DFT results

The (010) face of CoLiF4 [P21/c] (7.2 Å film) was studied in PBE (remark: not the ground state), where its E_vac − E_CBM equals 7.49 eV.

The (110) surface of MgLiBi [F-43m] (9.2 Å film) was studied in BLYP (remark: doubtful: the cells may differ in a second way, such as a distortion that only some of them made, so their differences needn't come from the stated change), where its E_vac − E_CBM equals 2.65 eV.